DFT results

a collision-limit estimate on CCSD(T)//PBE0-D3(BJ) run on the gas-phase reaction [AgMe]2 → 2 AgMe (remark: not checked against measurements) finished: log10 of an upper bound on the high-pressure rate constant in s⁻¹ (200 °C) = 7.0, log10 of an upper bound on the high-pressure rate constant in s⁻¹ (300 °C) = 8.5, log10 of an upper bound on the high-pressure rate constant in s⁻¹ (400 °C) = 9.6
r2SCAN+rVV10 run on single layer of SnS-type GeS, ε_biaxial = +2%, optimised from a polar initial guess (remark: not checked against measurements) finished: 2D stress along the armchair axis (positive if tensile) = 0.67 N/m, 2D stress along the zigzag axis (positive if tensile) = 1.31 N/m
r2SCAN run on cubic niobium [Im-3m, No. 229], Ge_Nb at the unstable stacking fault along the 1/2[1-11] slip path on (110) (remark: not checked against measurements) finished: segregation energy (on the site nearest the fault plane, negative if bound) = -0.145 eV, change in the fault energy per 1% of sites (estimated for a dilute random solution) = 1.1 mJ/m²
binary-encounter-Bethe (BEB) theory on Hartree-Fock orbitals with an ωB97M-V threshold run on gaseous Sn(O)H, name: hydridooxotin (remark: not checked against measurements; its ionization threshold is unsure) finished: total electron-impact ionization cross section at 70 eV = 5.60 Å², total electron-impact ionization cross section at 100 eV = 5.31 Å², total electron-impact ionization cross section at 200 eV = 4.09 Å², total electron-impact ionization cross section at 500 eV = 2.36 Å², total electron-impact ionization cross section at 1000 eV = 1.42 Å²
transition-state theory on rev-vdW-DF2//r2SCAN+rVV10 run on amorphous SiO2 with 4.1 OH per 100 Å² of surface, tris(dimethylamino)silane adsorbed, cell footprint 1.45 nm² (remark: not checked against measurements; one patch of a glass that a learned potential made; the slab has a lower form) finished: Arrhenius activation energy of molecular desorption (250 °C) = 1.09 eV, log10 of the rate constant of molecular desorption in s⁻¹ (150 °C) = 6.8, log10 of the rate constant of molecular desorption in s⁻¹ (250 °C) = 9.3, log10 of the rate constant of molecular desorption in s⁻¹ (350 °C) = 11.0, log10 of the rate constant of molecular desorption in s⁻¹ (450 °C) = 12.2
a mean-field microkinetic model on r2SCAN+rVV10//rev-vdW-DF2 (worse than guessing on published processes) run on thermal ALD of Ru on Ru(0001) from Ru(EtCp)(dmpd), then O2, then NH3, doses: 10 Pa for 2 s then 100 Pa for 10 s then 100 Pa for 10 s, with 5 s purges, dmpd: 2,4-dimethylpentadienyl (remark: this model missed its lab check; the model has no sink for the precursor's carbon, so any that stays limits growth; no growth of Ru, with solid C favoured; that may be false, as this functional puts deposition too far uphill) finished: net Ru growth per cycle (100 °C) = 0.00 atoms/nm²
r2SCAN+rVV10 run on a free-standing (110) film of 8 cation layers cut from tetragonal (P42/nmc) Hf0.5Zr0.5O2, indexed on a 3.6 × 3.6 × 5.2 Å cell, Hf and Zr in alternate planes, with 2 H2O taken up on each face per 26 Å² cell (remark: not checked against measurements) finished: energy of the crystal that it was cut from relative to the bulk monoclinic (P21/c) phase = 94.9 meV per cation
RPBE-D3//r2SCAN+rVV10 run on CH4 on the fully Si–H terminated Si(111) surface, molecularly adsorbed at 0.87 per nm² (remark: not checked against measurements) finished: adsorption energy (negative if bound) = -0.10 eV